Calculated properties

Calculations on the reaction MoO2Cl2 → MoO2Cl* + Cl* at a full inhibitor layer of aniline (bound by aniline + OH* → C6H6N* + H2O; 3.3 per nm²), less one molecule per cell, on hydroxylated hexagonal La2O3(0001), with 10.0 OH per nm² (1.20 nm² cell, gas at 10 Pa) with transition-state theory on rev-vdW-DF2//r2SCAN+rVV10 (remark: not checked against measurements; from a constrained structure, not a true saddle; the slab has a lower form; the surface has many forms, and lower ones may exist; with estimated vibrations) yield a log10 of the rate constant from the adsorbed state in s⁻¹ at 400 °C of 11.6.

With transition-state theory on optB88-vdW//r2SCAN+rVV10, we obtain for the reaction CoCp(CO)2 → Co(CO)2* + C5H5* (CoCp(CO)2 = dicarbonyl(cyclopentadienyl)cobalt) at a full inhibitor layer of aniline (bound by aniline → C6H6N* + ½ H2; 2.0 per nm²), less one molecule per cell, on Co (0001), bare (1.47 nm² cell, gas at 10 Pa) (remark: not checked against measurements; from a constrained structure, not a true saddle; other bonds change too; with estimated vibrations) a log10 of the rate constant from the adsorbed state in s⁻¹ at 250 °C of -0.6.

With transition-state theory on optB88-vdW//r2SCAN+rVV10, we obtain for the reaction RuCpEt(CO)2 → Ru(C5H5)Et(CO)* + CO* (RuCpEt(CO)2 = dicarbonyl(cyclopentadienyl)(ethyl)ruthenium) at a full inhibitor layer of acetic acid (bound by AcOH → C2H3O2* + ½ H2; 5.6 per nm²) on TiN (100), bare (1.78 nm² cell, gas at 10 Pa) (remark: not checked against measurements; an unconfirmed saddle; with estimated vibrations) a log10 of the rate constant from the adsorbed state in s⁻¹ at 250 °C of -9.1.

With transition-state theory on rev-vdW-DF2//r2SCAN+rVV10, we obtain for the reaction O-H* + Ru(EtCp)2 → O-Ru(EtCp)* + EtCpH (Ru(EtCp)2 = bis(ethylcyclopentadienyl)ruthenium) at a full inhibitor layer of (dimethylamino)trimethylsilane (bound by SiMe3(NMe2) + H* → SiC3H9* + C2H7N; 2.5 per nm²) on amorphous Si2N2O with 1.7 NH2, 3.4 OH and 3.4 NH per nm² (1.18 nm² cell, gas at 10 Pa) (remark: not checked against measurements; from a constrained structure, not a true saddle; its edge-sharing tetrahedra may be unusually reactive; one patch of a glass that a learned potential made; the slab has a lower form; with estimated vibrations) a log10 of the rate constant from the adsorbed state in s⁻¹ at 250 °C of -34.9.

Calculations on the reaction [C12H28NSi]* + HfCl4 → Cl* + [C12H28NSi]HfCl3* at a full inhibitor layer of (dimethylamino)dimethyl(octyl)silane (bound by SiMe2(nOct)(NMe2) → SiC12H28N* + ½ H2; 1.9 per nm²) on Ru (0001), bare (1.57 nm² cell, gas at 10 Pa) with transition-state theory on optB88-vdW//r2SCAN+rVV10 (remark: not checked against measurements; an unconfirmed saddle; with estimated vibrations) yield a log10 of the rate constant from the adsorbed state in s⁻¹ at 250 °C of 1.3.

With transition-state theory on optB88-vdW//r2SCAN+rVV10, we obtain for the reaction MoO2Cl2 → MoO2Cl2* (between the inhibitors) at a full inhibitor layer of 3-hexyne (bound by hexyne + H* → C6H11*; 2.8 per nm²), less one molecule per cell, on OH-terminated wz-CoO(0001), 5.7 bridge-bonded OH per nm², a model for cobalt's native oxide (1.40 nm² cell, gas at 10 Pa) (remark: not checked against measurements; a lower path may exist; a surface atom is drawn up, over an unknown barrier; from a constrained structure, not a true saddle; the reference layer relaxed to a lower form; the top may be a constrained point on the way into the layer; this method nearly closes the oxide's gap; with estimated vibrations) a log10 of the rate constant from the adsorbed state in s⁻¹ at 400 °C of -1.3.

Calculations on the reaction Hacac → C5H8O2* (in which its C bonds to the surface's N; Hacac = acetylacetone (enol)) on uncovered cubic TaN(100) in a distorted form (1.54 nm² cell, gas at 10 Pa) with transition-state theory on rev-vdW-DF2//r2SCAN+rVV10 (remark: this method missed its lab check on sticking probabilities; a structure isn't fully relaxed; its electronic state is in doubt; the ideal slab's distortion is peculiar to this cell; with estimated vibrations) yield a log10 of the rate constant from the adsorbed state in s⁻¹ at 250 °C of -3.3.

With transition-state theory on optB88-vdW//r2SCAN+rVV10, we obtain for the reaction Ru(dmbd)(CO)2* + H2 → Ru(dmbd)(CO)(H2)* + CO on Ru(dmbd)(CO)<sub>2</sub>* on a-HfO<sub>2</sub> (6.7 OH per nm²), formed via Ru(dmbd)(CO)<sub>3</sub> → Ru(dmbd)(CO)<sub>2</sub>* + CO (1.19 nm² cell, gas at 10 Pa) (remark: not checked against measurements; one patch of a glass that a learned potential made; the ligand could probably leave far faster unaided; the precursor's own reaction is doubtful; with estimated vibrations) a log10 of the rate constant from the adsorbed state in s⁻¹ at 250 °C of -3.9.

Calculations on the reaction [C6H6N]* + HfCl4 → Cl* + [C6H6N]HfCl3* at a full inhibitor layer of aniline (bound by aniline → C6H6N* + ½ H2; 3.9 per nm²), less one molecule per cell, on Mo(110) surface covered by half a monolayer of oxygen on triply coordinated sites in a (2×1) pattern (1.82 nm² cell, gas at 10 Pa) with transition-state theory on rev-vdW-DF2//r2SCAN+rVV10 (remark: not checked against measurements; from a constrained structure, not a true saddle; the top may be a constrained point on the way into the layer; with estimated vibrations) yield a log10 of the rate constant from the adsorbed state in s⁻¹ at 250 °C of 5.2.

With transition-state theory on HSE06-D3(BJ)//r2SCAN+rVV10, we obtain for the reaction N-H* + Ru(EtCp)2 → N-Ru(EtCp)* + EtCpH (Ru(EtCp)2 = bis(ethylcyclopentadienyl)ruthenium) on Si-H/NH-terminated β-Si<sub>3</sub>N<sub>4</sub>(0001) (6.0 and 6.0 nm⁻², respectively) (1.50 nm² cell, gas at 10 Pa) (remark: r2SCAN+rVV10 missed its lab check on sticking probabilities; with estimated vibrations) a log10 of the rate constant from the adsorbed state in s⁻¹ at 250 °C of -18.4.

With transition-state theory on HSE06-D3(BJ)//r2SCAN+rVV10, we obtain for the reaction Ge-H* + MoOCl4 → Ge-MoOCl3* + HCl on Si<sub>0.5</sub>Ge<sub>0.5</sub>(100) with Si–Ge dimers each carrying OH on the Si and H on the Ge, the OH alternating sides along the row (1.22 nm² cell, gas at 10 Pa) (remark: r2SCAN+rVV10 missed its lab check on sticking probabilities; an electron probably moves on adsorption; one random arrangement of the alloy; with estimated vibrations) a log10 of the rate constant from the adsorbed state in s⁻¹ at 250 °C of 3.4.

With transition-state theory on optB88-vdW//r2SCAN+rVV10, we obtain for the reaction MoCl5 → MoCl4* + Cl* at a full inhibitor layer of butanethiol (bound by BuSH → C4H9S* + H*; 4.4 per nm²) on bare NiSi(010), in the setting Pnma, whose b is the shortest axis (1.13 nm² cell, gas at 10 Pa) (remark: not checked against measurements; each molecule is taken to wait as the bound ion; the adsorbed precursor is ionized, so this holds only at about one per cell; the slab has a lower form; with estimated vibrations) a log10 of the rate constant from the adsorbed state in s⁻¹ at 400 °C of -0.4.

With transition-state theory on rev-vdW-DF2//r2SCAN+rVV10, we obtain for the reaction [C6H13S]* + Hf(NMe2)4 → NMe2* + [C6H13S]Hf(NMe2)3 (Hf(NMe2)4 = tetrakis(dimethylamido)hafnium) at a full inhibitor layer of hexanethiol (bound by HexSH → C6H13S* + ½ H2; 6.1 per nm²) on bare W(110) (1.48 nm² cell, gas at 10 Pa) (remark: not checked against measurements; from a constrained structure, not a true saddle; with estimated vibrations) a log10 of the rate constant from the adsorbed state in s⁻¹ at 250 °C of -106.7.

Calculations on the reaction O-H* + Hf(MeCp)2Me(OMe) → O-Hf(MeCp)2Me* + MeOH (Hf(MeCp)2Me(OMe) = methoxo(methyl)bis(methylcyclopentadienyl)hafnium) on 4H-SiC(0001) with 1 ML of OH (one atop each surface Si) (0.98 nm² cell, gas at 10 Pa) with transition-state theory on optB88-vdW//r2SCAN+rVV10 (remark: r2SCAN+rVV10 missed its lab check on sticking probabilities; on the hexagonally stacked one of this polytype's two terraces; with estimated vibrations) yield a log10 of the rate constant from the adsorbed state in s⁻¹ at 250 °C of -5.5.

With transition-state theory on ωB97M-V//r2SCAN+rVV10, we obtain for the reaction O-[C3H9Si]* + TiI4 → O-TiI3* + [C3H9Si]I at a full inhibitor layer of (dimethylamino)trimethylsilane (bound by SiMe3(NMe2) + H* → SiC3H9* + C2H7N; 0.7 per nm²) on SiOCH, modeled as methylated amorphous SiO<sub>2</sub> with 2.8 Si-CH<sub>3</sub> and 1.4 OH per nm² (1.45 nm² cell, gas at 10 Pa) (remark: not checked against measurements; one patch of a glass that a learned potential made; the slab may have a lower form; with estimated vibrations) a log10 of the rate constant from the adsorbed state in s⁻¹ at 400 °C of -1.4.

With transition-state theory on optB88-vdW//r2SCAN+rVV10, we obtain for the reaction O-H* + Mo(MeCp)(CO)2(NO) → O-Mo(CO)2(NO)* + MeCpH (Mo(MeCp)(CO)2(NO) = dicarbonyl(methylcyclopentadienyl)(nitrosyl)molybdenum) on amorphous MoO3 with 4.1 OH per nm² (a model of molybdenum's native oxide) (1.46 nm² cell, gas at 10 Pa) (remark: r2SCAN+rVV10 missed its lab check on sticking probabilities; a higher saddle may lie on the way; a lower path may exist; a spin crossing wasn't calculated; one patch of a glass that a learned potential made; with estimated vibrations) a log10 of the rate constant from the adsorbed state in s⁻¹ at 250 °C of 0.0.

Calculations on the reaction O-H* + MoO2(acac)2 → O-MoO2(acac)* + Hacac (MoO2(acac)2 = bis(acetylacetonato)dioxomolybdenum) at a full inhibitor layer of aniline (bound by aniline + OH* → C6H6N* + H2O; 4.5 per nm²), less one molecule per cell, on amorphous Al2O3 with 7.2 OH per nm² (1.11 nm² cell, gas at 10 Pa) with transition-state theory on optB88-vdW//r2SCAN+rVV10 (remark: not checked against measurements; a higher saddle may lie on the way; crowded by its periodic images; from a constrained structure, not a true saddle; one patch of a glass that a learned potential made; the slab has a lower form; the top may be a constrained point on the way into the layer; with estimated vibrations) yield a log10 of the rate constant from the adsorbed state in s⁻¹ at 250 °C of -24.6.

With transition-state theory on ωB97M-V//r2SCAN+rVV10, we obtain for the reaction MoH(C5H5)2* + H2 → MoH2(C5H5)* + CpH on a-Ta<sub>2</sub>O<sub>5</sub> (4.7 OH/nm²) bearing O-MoH(C<sub>5</sub>H<sub>5</sub>)<sub>2</sub>* formed by O-H* + Cp2MoH2 → O-MoH(C<sub>5</sub>H<sub>5</sub>)<sub>2</sub>* + H<sub>2</sub> (1.27 nm² cell, gas at 10 Pa) (remark: not checked against measurements; one patch of a glass that a learned potential made; the precursor's own reaction is doubtful; the slab has a lower form) a log10 of the rate constant from the adsorbed state in s⁻¹ at 250 °C of -12.4.

With transition-state theory on HSE06-D3(BJ)//r2SCAN+rVV10, we obtain for the reaction MoCl5 → MoCl5* (in which the surface's Si-Si bond parts) on Si(100)-(2×1), with one NH2 and one H on each dimer, and every NH2 on the same side of the row (1.18 nm² cell, gas at 10 Pa) (remark: r2SCAN+rVV10 missed its lab check on sticking probabilities; includes a rearrangement of the surface; its electronic state is in doubt; the adsorbed molecule has a nearly broken bond; with estimated vibrations) a log10 of the rate constant from the adsorbed state in s⁻¹ at 250 °C of -7.3.

Calculations on the reaction MoO2Br* + H2 → MoHOBr(OH)* on hydroxylated m-ZrO<sub>2</sub>(-111) with 4.5 nm⁻² bridging OH, after O-H* + MoO<sub>2</sub>Br<sub>2</sub> → O-MoO<sub>2</sub>Br* + HBr (1.33 nm² cell, gas at 10 Pa) with transition-state theory on optB88-vdW//r2SCAN+rVV10 (remark: not checked against measurements; with estimated vibrations) yield a log10 of the rate constant from the adsorbed state in s⁻¹ at 250 °C of -5.6.

Calculations on the reaction Ru(tmm)(CO)3 → Ru(CO)3* + tmm* (Ru(tmm)(CO)3 = tricarbonyl(trimethylenemethane)ruthenium) at a full inhibitor layer of isopropanol (bound by iPrOH → C3H7O* + ½ H2; 3.4 per nm²), less one molecule per cell, on Cu (111), bare (1.48 nm² cell, gas at 10 Pa) with transition-state theory on optB88-vdW//r2SCAN+rVV10 (remark: not checked against measurements; from a constrained structure, not a true saddle; the inhibitors move aside, over an unknown barrier; the top may be a constrained point on the way into the layer; with estimated vibrations) yield a log10 of the rate constant from the adsorbed state in s⁻¹ at 250 °C of 10.2, a log10(k_−1/s⁻¹) for the reverse step at 250 °C of 7.5 and a log₁₀ of the forward reaction rate per surface site (s⁻¹) at 250 °C, back reaction ignored of -3.9.

With transition-state theory on rev-vdW-DF2//r2SCAN+rVV10, we obtain for the reaction MoCl5 → MoCl4* + Cl* at a full inhibitor layer of butylphosphonic acid (bound by BuPO3H2 → PC4H10O3* + ½ H2; 4.8 per nm²) on Pt (111), bare (1.67 nm² cell, gas at 10 Pa) (remark: not checked against measurements; from a constrained structure, not a true saddle; the inhibitors move aside, over an unknown barrier; the top may be a constrained point on the way into the layer; with estimated vibrations) a log10 of the rate constant from the adsorbed state in s⁻¹ at 400 °C of -7.8.

With transition-state theory on optB88-vdW//r2SCAN+rVV10, we obtain for the reaction C5H13O2Si* + H2O → C5H14O3Si + H* at a full inhibitor layer of trimethoxy(propyl)silane (bound by Si(nPr)(OMe)3 → SiC5H13O2* + CH3O*; 1.3 per nm²) on clean (001) surface of C54-TiSi<sub>2</sub> (1.57 nm² cell, gas at 10 Pa) (remark: r2SCAN+rVV10 missed its lab check on layers' densities and losses; a higher saddle may lie on the way; other bonds change too; the slab has a lower form; with estimated vibrations) a log10 of the rate constant from the adsorbed state in s⁻¹ at 250 °C of 4.9.

With transition-state theory on rev-vdW-DF2//r2SCAN+rVV10, we obtain for the reaction Mo(CO)2(NO)* + H2 → Mo(CO)(NO)(H2)* + CO on amorphous TiO2 with 4.1 OH per nm², carrying the product of O-H* + Mo(MeCp)(CO)2(NO) → O-Mo(CO)2(NO)* + MeCpH (1.46 nm² cell, gas at 10 Pa) (remark: not checked against measurements; one patch of a glass that a learned potential made; with estimated vibrations) a log10 of the rate constant from the adsorbed state in s⁻¹ at 250 °C of -6.0.